Calculated properties

crystal & space group & case & method & remark & result \\
\hline
trigonal Cu$_{2}$YbLiP$_{2}$(10-10) surface & P-3m1 & 13.6 Å thick film & MS0 & - & density of states within about 0.2 eV of the Fermi level 0.093 states/eV per atom \\
UAg₂Tl₂Se₄ & #12 & - & PBEsol & - & density of states within about 0.2 eV of the Fermi level 0.801 states/eV per atom; spin polarisation near the Fermi level 98.94 %; largest spin moment on one atom 1.896 μB \\
rhombohedral Al$_{3}$CuNi(11-20) surface & R3m & 8.3 Å thick film & HISS & - & density of states within about 0.2 eV of the Fermi level 0.328 states/eV per atom \\
trigonal In$_{3}$CuAg$_{4}$(11-20) surface & P3m1 & 4.6 Å thick film & PBEsol & doubtful & density of states within about 0.2 eV of the Fermi level 0.411 states/eV per atom \\
RuAl6Si2 & P-62m & (10-10) surface, 17.5 Å film & HSE06 & - & density of states within about 0.2 eV of the Fermi level 0.175 states/eV per atom \\
monoclinic Au$_{3}$Pd$_{7}$ & C2/m & - & HSE06 & - & density of states within about 0.2 eV of the Fermi level 0.578 states/eV per atom \\
orthorhombic SnCa$_{2}$Ba(110) surface & Cmcm & 9.5 Å thick film & r2SCAN+SOC & - & density of states within about 0.2 eV of the Fermi level 0.811 states/eV per atom \\
tetragonal AlPt$_{2}$Mn(110) surface & P4/mmm & 8.0 Å thick film & r²SCAN & not the ground state; doubtful & density of states within about 0.2 eV of the Fermi level 0.453 states/eV per atom \\
MnP-type ZrTe & Pnma & (110) surface, 5.0 Å film & v2-sregTM & - & density of states within about 0.2 eV of the Fermi level 1.176 states/eV per atom \\
orthorhombic Sb$_{4}$SeTe$_{5}$(100) surface & Imm2 & 8.7 Å thick film & r²SCAN & - & density of states within about 0.2 eV of the Fermi level 0.358 states/eV per atom \\
monoclinic Ni$_{6}$Pt$_{2}$Fe(001) surface & C2/m & 21.6 Å thick film & PBEsol & - & density of states within about 0.2 eV of the Fermi level 1.225 states/eV per atom; spin polarisation near the Fermi level -56.92 %; largest spin moment on one atom 2.876 μB \\
tetragonal Mg$_{3}$Ge$_{2}$(101) surface & P4$_{3}$2$_{1}$2 & 9.9 Å thick film & r2SCAN+SOC & - & density of states within about 0.2 eV of the Fermi level 0.216 states/eV per atom \\
orthorhombic RhTiSi(100) surface & Pnma & 12.4 Å thick film & HSE06 & - & density of states within about 0.2 eV of the Fermi level 0.452 states/eV per atom \\
tetragonal NiLaBN(100) surface & P4/nmm & 3.7 Å thick film & r²SCAN & doubtful & density of states within about 0.2 eV of the Fermi level 0.555 states/eV per atom \\
TmAl3 & Pm-3m & - & PBEsol & - & density of states within about 0.2 eV of the Fermi level 2.610 states/eV per atom; mean Fermi velocity 0.980 10⁵ m/s; spin polarisation near the Fermi level -87.90 %; largest spin moment on one atom 1.335 μB \\
SnTe5 & - & (100) film, about 11 Å thick, with S for the outermost Te & SOGGA & - & density of states within about 0.2 eV of the Fermi level 0.422 states/eV per atom \\
RuW$_{4}$Ta$_{5}$ & - & (110) film, ≈9 Å thick, Ru → Co substitution at the outermost Ru sites & HSE06 & - & density of states within about 0.2 eV of the Fermi level 0.614 states/eV per atom \\
tetragonal OsLaGe$_{3}$(100) surface & I4mm & 13.2 Å thick film & PBEsol & - & density of states within about 0.2 eV of the Fermi level 0.444 states/eV per atom \\
NiAuSn6 & R-3 & - & PBEsol & - & density of states within about 0.2 eV of the Fermi level 0.403 states/eV per atom \\
hexagonal Ga$_{2}$Ce(11-20) surface & P6/mmm & 4.2 Å thick film & HSE06 & - & density of states within about 0.2 eV of the Fermi level 0.660 states/eV per atom; spin polarisation near the Fermi level 12.41 %; largest spin moment on one atom 1.137 μB \\
monoclinic Fe$_{2}$Ca$_{2}$Ge$_{2}$N(010) surface & C2/m & 9.8 Å thick film & HSE06 & - & density of states within about 0.2 eV of the Fermi level 0.285 states/eV per atom \\
tetragonal Cu$_{2}$CoSc$_{3}$(101) surface & P4/mmm & 9.0 Å thick film & PBEsol & - & density of states within about 0.2 eV of the Fermi level 0.939 states/eV per atom; spin polarisation near the Fermi level 1.97 %; largest spin moment on one atom 0.231 μB \\
TiTa2Ru4Al & - & (110) film, about 9 Å thick, with Ir for the outermost Al & SOGGA & - & density of states within about 0.2 eV of the Fermi level 0.728 states/eV per atom \\
cubic aluminum(001) surface & P4$_{1}$32 & 8.7 Å thick film & mBEEF & - & density of states within about 0.2 eV of the Fermi level 0.381 states/eV per atom \\